When tungsten replacing hafnium in monoclinic HfO$_{2}$ in No. 14 (total magnetic moment 2 μB for q = -2 and 1 μB for q = -3, metastable configuration at q = -2) is calculated with HISS (remark: one charge is never the lowest (negative U); the same atoms are lower as another defect; the carrier changes its orbital on the way; one vibration describes it poorly; such barriers missed their lab check, and real ones can be far lower), the classical electron capture barrier at charge -2 from the configuration coordinate diagram is 0.62 eV.